DFT results

| Crystal | Space group | System | Functional | Remark | Result |
|---|---|---|---|---|---|
| Nb₂SiP | P4mm | - | rVV10 | - | near-Fermi-level density of states (DOS, window half-width ≈ 0.2 eV) 0.521 states/eV per atom; average v_F 4.075 10⁵ m/s |
| BaCaBO₃F | P6̄ | - | AFQMC | - | cohesive energy 6.017 eV atom⁻¹ |
| ordered SnSe₀.₅S₁.₅ | R3̄m | - | DFT (PBEsol) | - | highest phonon frequency at q = 0 for the cell used in the calculation 307.2 cm^-1; enthalpy of mixing ΔH_mix from the Fd3̄m end members SnS₂ and SnSe₂ 1.825 meV atom⁻¹ |
| AgHg₂InSe₂S₂ | Cm | - | PET-MAD-S 1.6 (machine-learned potential) | - | enthalpy of formation -0.37 eV atom⁻¹ |
| MgPb₃Sn₂S₆ | P3m1 | - | r2SCAN+SOC | - | volume 24.3 Å^3/atom |
| As₃P | P3̄m1 | - | DFT (LDA) | doubtful: it relaxed to a cell whose proportions differ from the given one's by over 8% | near-Fermi-level density of states (DOS, window half-width ≈ 0.4 eV) 0.184 states/eV per atom; highest phonon frequency at q = 0 for the cell used in the calculation 363.3 cm^-1 |
| CdZnGe2As4 | I-4 | - | DFT (r2SCAN) | without LO-TO splitting | top zone-centre optical mode 267 cm^-1 |
| Ba2As | I4/mmm | +3% biaxial strain in the (100) plane, other dimensions held | DFT (LDA) | - | near-Fermi-level density of states (DOS, window half-width ≈ 0.2 eV) 0.668 states/eV per atom |
| ordered Hf₀.₅Zr₀.₅WGe | I4mm | - | DFT (r2SCAN) | - | mass per unit volume 12.29 g/cm³; nearest-neighbor distance averaged over all atoms 2.734 Å; a-axis length 3.857 Å; cell parameter along the c axis 14.22 Å; average nearest-neighbor distance at the 8-coordinate W site 2.722 Å |
| ordered K₀.₅Cs₀.₅MgAs | P4mm | - | DFT (r2SCAN) | - | direction-averaged hole mass m_h (harmonic mean) 0.654 m_0 |
| Sr₂ScNbO₆ | R3̄ | using the Sr₂ScBiO₆ cell parameters | r2SCAN+D3(BJ)-ATM | without LO-TO splitting | top zone-centre optical mode 776 cm^-1 |
| BeZnS₂ | Pmn2₁ | - | PET-OMAD-S (machine-learned potential) | - | K_0 83 GPa |